Rb₂ThF₆ [P-62m] by DFT (r2SCAN) -> bulk modulus 47 GPa
KBF₄ (potassium fluoroborate) [P-3m1] by hybrid DFT (HSE06) -> calculated least direct gap 10.35 eV
Na₂LiSn [R-3m] by DFT (r2SCAN) -> density 2.94 g/cm³, energy above competing phases 73 meV/atom, cohesive energy 1.97 eV/atom, states at Fermi level 0.35 per eV per atom
Lu2Se3 [C2/m] by r2SCAN+rVV10 -> density 8.02 g/cm³, cohesive energy 5.50 eV/atom
Cs₂AlF₅ (cesium pentafluoroaluminate) [P4/mmm] by hybrid DFT (HSE06) -> calculated least direct gap 7.91 eV
KMnGa₂As [P4/nmm] by DFT (PBE) -> volume 21.8 Å³/atom
Na₄LiBi [R3m] by r2SCAN+rVV10 -> density 2.66 g/cm³, energy above competing phases 85 meV/atom, cohesive energy 1.73 eV/atom, states at Fermi level 0.15 per eV per atom
Ti₄NbGaTe₂ [C2/m] by DFT (r2SCAN) -> volume 17.6 Å³/atom